First-principles data

MgMnF4 in Cmmm, orthorhombic was studied in r²SCAN+U, Reuss's bound at 300 K, where its KR (300 K, r2SCAN+U) equals 95.3 GPa.

Sm7Mo7O30 in R-3, rhombohedral was studied in r²SCAN+U, Reuss's bound at 300 K, where its KR (300 K, r2SCAN+U) equals 137.6 GPa.

Within r²SCAN+U, Reuss's bound at 300 K, MgAl2TiO6 in R3 is found to have a KR (300 K, r2SCAN+U) of 206.9 GPa.

Within r²SCAN+U, Reuss's bound at 300 K, AlTiSbO6 in P42nm, tetragonal is found to have a KR (300 K, r2SCAN+U) of 215.2 GPa.